## TaSi2 (space group P6_222), C at a vacancy trap on the Si sublattice
r²SCAN+rVV10 on rescaled r²SCAN geometries results
remark: not checked against measurements
base-10 logarithm of the number of vacancies per host atom needed to bind half of the carbon atoms at 100 °C: -30.8
base-10 logarithm of the number of vacancies per host atom needed to bind half of the carbon atoms at 400 °C: -17.8
base-10 logarithm of the number of vacancies per host atom needed to bind half of the carbon atoms at 800 °C: -11.8

## TiB2 (space group P6/mmm), C trapped at a vacancy of Ti
RPBE on rescaled r²SCAN geometries results
remark: not checked against measurements
base-10 logarithm of the number of vacancies per host atom needed to bind half of the carbon atoms at 100 °C: -48.0
base-10 logarithm of the number of vacancies per host atom needed to bind half of the carbon atoms at 400 °C: -27.0
base-10 logarithm of the number of vacancies per host atom needed to bind half of the carbon atoms at 800 °C: -17.2